Simulation summary

We ran vdW-DF2 on Mo₃WTe₈ [Pm] and found that its near-Fermi-level density of states (DOS, window half-width ≈ 0.4 eV) is 0.339 states/eV per atom.

We ran DFT-r2SCAN on Mg₄CdSeTe₄ [R3̄m] and found that its near-Fermi-level density of states (DOS, window half-width ≈ 0.4 eV) is 0.049 states/eV per atom.

When TiVSi₂ [Pmmm] is calculated with DFT-r2SCAN, the near-Fermi-level density of states (DOS, window half-width ≈ 0.4 eV) is 0.631 states/eV per atom.

When a neutral Co-on-Ta antisite in TaNbCo4 [F-43m] (24-atom cell) is calculated with DFT-PBEsol, the near-Fermi-level density of states (DOS, window half-width ≈ 0.4 eV) is 1.438 states/eV per atom, the spin polarisation near the Fermi level is -12.48 % and the largest on-site spin moment is 0.975 μB.

When a neutral Fe vacancy in bcc Fe [Im-3m] (32-atom cell) is calculated with DFT-PBE, the near-Fermi-level density of states (DOS, window half-width ≈ 0.4 eV) is 0.995 states/eV per atom, the spin polarisation near the Fermi level is 18.54 %, the net magnetic moment of the simulation cell (spin only) is 69.04 μB and the largest on-site spin moment is 2.373 μB.

We ran DFT-PBEsol on neutral interstitial Ge (Geᵢ) in Ge₃C [P3m1] (32-atom cell) and found that its near-Fermi-level density of states (DOS, window half-width ≈ 0.4 eV) is 0.210 states/eV per atom.

We ran DFT-PBE on ZrTiSi2 [Pmn21] and found that its near-Fermi-level density of states (DOS, window half-width ≈ 0.4 eV) is 0.386 states/eV per atom.

We ran LAK on Ga replacing Si (Ga_Si) in 3R-CaSi₂ [R3̄m] (1 in 32) and found that its near-Fermi-level density of states (DOS, window half-width ≈ 0.4 eV) is 0.101 states/eV per atom.

When a neutral missing Te atom (v_Te) (site 1 of 2) in Sn₂SSeTe₂ [P3m1] (24-atom cell) is calculated with SCAN, the near-Fermi-level density of states (DOS, window half-width ≈ 0.4 eV) is 0.381 states/eV per atom.

We ran DFT-PBE on Al replacing Ga (Al_Ga) in theta-Ga₂Cu [P4/mmm] (25% Al) and found that its near-Fermi-level density of states (DOS, window half-width ≈ 0.4 eV) is 0.275 states/eV per atom.

We ran DFT (LDA) on neutral Ru on the Ta site (Ru_Ta) in Ru₄NbTaTi₂ [R3̄m] (32-atom cell) and found that its near-Fermi-level density of states (DOS, window half-width ≈ 0.4 eV) is 0.829 states/eV per atom.

We ran r2SCAN+rVV10 on Ta replacing Nb (Ta_Nb) in Nb₂CP MAX phase (1 in 16) and found that its near-Fermi-level density of states (DOS, window half-width ≈ 0.4 eV) is 0.325 states/eV per atom.

We ran optB88-vdW on neutral Se on the Te site (Se_Te) in NiTeSe [P3m1] (27-atom cell) and found that its near-Fermi-level density of states (DOS, window half-width ≈ 0.4 eV) is 0.474 states/eV per atom.

When Zr replacing Hf (Zr_Hf) in MoSi2-type CuHf₂ [I4/mmm] (under -0.8% of biaxial strain in the (001) plane, 25% Zr) is calculated with DFT-PBEsol, the near-Fermi-level density of states (DOS, window half-width ≈ 0.4 eV) is 0.632 states/eV per atom.

We ran DFT-r2SCAN on Zn replacing Co (Zn_Co) in ThCr2Si2-type Co₂BaAs₂ (25% Zn) and found that its near-Fermi-level density of states (DOS, window half-width ≈ 0.4 eV) is 0.600 states/eV per atom, its spin polarisation near the Fermi level is -14.62 %, its net magnetic moment of the simulation cell (spin only) is 4.428 μB and its largest on-site spin moment is 1.524 μB.

We ran DFT-PBE on PtCu [P4/mmm] (remark: doubtful) and found that its near-Fermi-level density of states (DOS, window half-width ≈ 0.4 eV) is 0.822 states/eV per atom.

When B1 InN is calculated with DFT (LDA) (remark: doubtful), the near-Fermi-level density of states (DOS, window half-width ≈ 0.4 eV) is 0.041 states/eV per atom.

We ran DFT-PBEsol on Ge3Si3C2 [Pmm2] (remark: doubtful: the average over energy may be far from the value at the Fermi level itself, and can even change the other way) and found that its near-Fermi-level density of states (DOS, window half-width ≈ 0.4 eV) is 0.167 states/eV per atom.

We ran DFT-PBE on Ni₂B [I4/mcm] and found that its near-Fermi-level density of states (DOS, window half-width ≈ 0.4 eV) is 0.626 states/eV per atom.

We ran GFN1-xTB (tight binding) on Sb replacing Si (Sb_Si) (site 3 of 5) in Si₅C₂Ge₃ [Cm] (1 in 15) and found that its near-Fermi-level density of states (DOS, window half-width ≈ 0.4 eV) is 0.148 states/eV per atom.

When Sc replacing Ti (Sc_Ti) in MoTiS₂Se₂ [P6̄m2] (1 in 4) is calculated with DFT (LDA), the near-Fermi-level density of states (DOS, window half-width ≈ 0.4 eV) is 0.235 states/eV per atom.

When a neutral missing Te atom (v_Te) (site 3 of 5) in AlSb₂BiTe₅ [P3m1] (36-atom cell) is calculated with DFT (LDA), the near-Fermi-level density of states (DOS, window half-width ≈ 0.4 eV) is 0.416 states/eV per atom.

We ran DFT-r2SCAN on Rh₂SbSe₈ [P1̄] and found that its near-Fermi-level density of states (DOS, window half-width ≈ 0.4 eV) is 0.371 states/eV per atom.

We ran DFT-PBE on NiCo₂Si₆ [P3̄m1] and found that its near-Fermi-level density of states (DOS, window half-width ≈ 0.4 eV) is 0.246 states/eV per atom.